First-principles data

pristine tungsten (110) substrate, surface W atom (bonded to H and 10 W, and to N and Zr of the adsorbate; level with the adsorbate-free surface's top heavy atom) beside reacted Zr(NMe2)4 (split into C8H23N4Zr (on W) and H (on W)), coverage 0.88 per nm² | r2SCAN+rVV10 (remark: other products may be lower) | d(W–H): 2.00 Å | minimum W–W bond length: 2.64 Å | longest W–W bond: 3.38 Å | surface–adsorbate W–N bond length: 2.31 Å | surface–adsorbate W–Zr bond length: 2.94 Å